1. orthorhombic AlGaNiO4 (#74), In_Ga defect, substitution level 1/4: DSH (remark: not the ground state) computed largest gap near E_F 4.774 eV, computed energy gap between occupied and unoccupied states 4.774 eV, net μ_spin per cell 8 μB, largest atomic spin magnetic moment 1.790 μB
2. hexagonal PbTa3S6 (#193): DFT-PBEsol DOS within ~0.4 eV of E_F 0.307 states/eV per atom